crystal & space group & method & result \\
\hline
Si13Zr20 & P2/m, monoclinic & r2SCAN & 4d-projected electron count per Zr site in the occupied bands 3.1; centroid of the occupied Zr 4d PDOS (EF = 0) -1.87 eV; 3p-projected electron count per Si site in the occupied bands 3.0; centroid of the occupied Si 3p PDOS (EF = 0) -2.65 eV \\
Pd5AgSb & P4/mmm & r2SCAN & density of states at the Fermi energy including spin-orbit interaction 0.41 per eV per atom \\
H3O8P2Rb3 & C2/m, monoclinic & r2SCAN+SOC & electronic band gap at the r2SCAN+SOC level 5.88 eV \\
CaF3In & R3m, rhombohedral & r2SCAN & bulk modulus B0 38 GPa \\